First-principles data

Calculations on Ba2Li3N4Ta (C2/c, monoclinic) with RS-DDH yield a calculated E_gap of 3.68 eV.